Simulation summary

formula; system; theory; remark; band position (harmonic approximation) [cm-1]
α-cristobalite SiO₂(101) surface with 4.9 single silanol groups per nm²; "gain peak (mostly the O-H stretch of OH bonded to Hf; the higher in wavenumber of 2 such) in the infrared difference spectrum (after less before, reacting groups only, field normal to the surface, 20 cm-1 line width) of the step O-Hf(NEtMe)(OH)2* + H2O → O-Hf(OH)3* + HNEtMe (earlier: Hf(NEtMe)4 binds at O-H and loses NEtMe as HNEtMe, then H2O replaces the grafted group's NEtMe with OH, releasing HNEtMe (twice)), cell covering 1.6 square nanometres"; r2SCAN+rVV10; "such values missed their lab check in r2SCAN+rVV10; the product may have lower forms"; 3927